{"compound": "ordered CdTe₀.₁₂₅Se₀.₅S₀.₃₇₅", "space_group": "P3m1", "method": "PBEsol+D3", "remark": "doubtful: it includes the strain energy of another functional's geometry", "E_mix (ref. Cd₂SeS and Cd₂TeSe, both P3m1) [meV per atom]": 0.777}
{"compound": "ordered CdTe₀.₃₇₅Se₀.₅S₀.₁₂₅", "space_group": "P3m1", "method": "PBEsol+D3", "remark": "doubtful: it includes the strain energy of another functional's geometry", "E_mix (ref. Cd₂SeS and Cd₂TeSe, both P3m1) [meV per atom]": 0.727}